Computed values

compound	space group	functional	result
orthorhombic Zn2SrO3	Immm	HSE06	lattice thermal conductivity along the a axis at 300 K from the Boltzmann transport equation with HSE06 4.04 W m-1 K-1; κ_lat along the b axis at 300 K from the phonon Boltzmann equation in HSE06 4.33 W m-1 K-1; c-axis lattice thermal conductivity at 300 K from the Boltzmann transport equation with HSE06 3.64 W m-1 K-1; phonon mean free path at 50% cumulative lattice thermal conductivity at 300 K (BTE, HSE06) 12.4 nm; isotopically pure mean κL at 300 K (HSE06, BTE) 4.02 W m-1 K-1; relative weight of the four-phonon channel in the scattering of phonons that carry heat, from HSE06-based Boltzmann transport at 300 K 12.7 %
BiCuP2S6	R-3	HSE06 with spin-orbit coupling	minimum direct gap minus fundamental gap from HSE06 with spin-orbit coupling 0.29 eV; spin–orbit lowering of the HSE06 gap Eg 0.67 eV
Na2Nb4O11	R-3c	HSE06, on the structure from r²SCANh	HSE06 electronic dielectric constant 5.06
hexagonal Bi2In2Sr	P63/mmc	r²SCAN+rVV10	shear modulus G 20 GPa; Young's modulus E 51 GPa